Calculated properties

We ran PBEsol ΔSCF on r2SCAN geometries on a vacancy of Hf next to a vacancy of O in HfSiO4 (I41/amd) (charge 0, atom: O with 1 O at 1.49 Å and 1 Si at 1.70 Å, 1.9 Å from the defect) (remark: such values missed their lab check; less sure, as charge may have moved towards the hole) and found that its change in oxygen 1s binding energy from its perfect-crystal value is 1.60 eV.
When a surface O atom (bonded to H and 2 La, and to Al of the adsorbate; 0.2 Å above the adsorbate-free surface's top heavy atom) beside the adsorbed product of the step O-H* + AlMe3 → O-AlMe2* + CH4 on hydroxylated hexagonal La2O3(0001), with 10.0 OH per nm² (coverage 0.83 per nm²) is calculated with r2SCAN ΔSCF on r2SCAN+rVV10 geometries (remark: its lab check passed, but had no case like this; one of several forms of this termination; the surface is metastable, as it has a lower form; the substrate's O line converged slowly; the product may have lower forms; a little less sure, as it converged slowly), the O 1s binding energy shift relative to the substrate peak is 3.38 eV and the O 1s XPS shift due to final-state effects, measured from the substrate's own peak is 1.66 eV.